Calculated properties

Crystal & Symmetry & Case & Functional & Remark & Electron affinity [eV] & experiment \\
\hline
monoclinic LuYCl$_6$ & No. 5 & two-dimensional crystal, 1 layer & r2SCAN+D3(BJ)-ATM & - & 3.05 & - \\
A-type scandium oxide(0001) & - & 16.6 Å film & DFT (PBE) & - & 3.14 & - \\
trigonal ordered Cd$_{0.5}$Zn$_{0.5}$O(11-20) & No. 156 & 10.1 Å film & HSE06+D3(BJ) & - & 4.58 & - \\
SnSSe & P3m1 & sheet, 1 layer & r2SCAN+rVV10 & doubtful & 5.40 & - \\
monoclinic ordered AlP$_{0.75}$As$_{0.25}$(010) & No. 8 & 7.8 Å film & DFT (PBEsol) & - & 4.45 & - \\
Al2CS & R3m & (11-20) surface, 10.4 Å film & r2SCAN+D3(BJ) & - & 3.66 & - \\
HfSi2C3 & Cmc21 & (110) surface, 9.9 Å film & DFT (PBEsol) & - & 3.06 & - \\
tetragonal Bi$_2$OS$_2$ & No. 129 & two-dimensional crystal, 2 layers & rev-vdW-DF2 & - & 4.58 & - \\
NaLaTe2 & R-3m & (10-10) surface, 5.3 Å film & HSE06@PBE & - & 3.23 & - \\
monoclinic PdPtSe$_2$S$_2$ & No. 7 & two-dimensional crystal, 1 layer & DFT (LDA) & doubtful & 4.60 & - \\
monoclinic GeSiN$_2$O(100) & No. 4 & 19.2 Å film & HSE03 & - & 3.40 & - \\
monoclinic ordered GeS$_{0.5}$Se$_{0.5}$ & No. 11 & two-dimensional crystal, 2 layers & PBE0@PBE & - & 3.07 & - \\
MgSnCTe & - & (11-20) film, about 8 Å thick (on the ordered crystal's own axes) & DFT (PBE) & - & 4.34 & - \\
rhombohedral ordered Sc$_{0.5}$Al$_{0.5}$N(10-10) & No. 166 & 5.3 Å film & hybrid DFT (HSE06) & - & 3.82 & - \\
rhombohedral Bi$_2$MnTe$_4$ & No. 166 & two-dimensional crystal, 2 layers & hybrid DFT (HSE06) & - & 3.83 & - \\
rhombohedral bismuth telluride (Bi$_2$Te$_3$) & No. 166 & two-dimensional crystal, 2 layers & r2SCAN+D3(BJ) & - & 4.33 & Bi2Te3 (R-3m): electron affinity 5.2 eV \\
monoclinic PdPtSe$_4$(010) & No. 14 & 11.8 Å film & DFT (PBE) & - & 4.38 & - \\
orthorhombic ordered Hf$_{0.5}$Ti$_{0.5}$O$_2$(100) & No. 31 & 5.9 Å film & HSEsol & - & 3.03 & - \\
2H-zinc sulfide(10-10) & - & 16.2 Å film & revPBE+D3 & - & 3.30 & ZnS (zincblende, F-43m): electron affinity 3.9 eV \\
rhombohedral ZnScInO$_4$(11-20) & No. 160 & 6.8 Å film & DFT (PBEsol) & - & 3.65 & - \\
monoclinic InBi$_2$Sb$_3$Te$_9$ & No. 8 & two-dimensional crystal, 1 layer & PBE+D3(BJ) & doubtful & 4.48 & - \\
orthorhombic Si$_2$CGe(100) & No. 31 & 10.0 Å film & DFT (PBEsol) & - & 4.50 & - \\
W2MoS3Se3 & Cm & sheet, 2 layers & rev-vdW-DF2 & doubtful & 4.35 & - \\
rock salt calcium sulfide(110) & - & 10.0 Å film & DFT (PBE) & - & 2.12 & - \\